Crystal & Symmetry & Theory & σ$_{abs}$/V for a small spherical nanoparticle in water at λ = 400–700 nm [μm²/μm³] & σ$_{abs}$/V for a small spherical nanoparticle in water at λ = 700–1350 nm [μm²/μm³] \\
\hline
La$_2$Si$_2$Sr & P4/mbm, #127 & r2SCAN & 17 & 4.3 \\
GaIr$_3$La$_2$ & R$\bar{3}$m, #166 & r2SCAN & 12 & 4.1 \\
CsCl-type HgPr & - & r2SCAN & 18 & 5.7 \\
Cr$_2$FeNi & Pmmm, #47 & r2SCAN & 10 & 3.1 \\
AsEuLiS$_3$ & P2$_1$/c, #14 & r2SCAN & 3.1 & 3.1 \\
Pd$_{15}$Y$_4$Zr & P4/mmm, #123 & r2SCAN & 7.9 & 4.2 \\
Ca$_2$Cu$_4$P$_5$Pd$_2$ & I4/mmm, #139 & r2SCAN & 12 & 11 \\
CaInLi$_2$ & Fm$\bar{3}$m, #225 & r2SCAN & 18 & 11 \\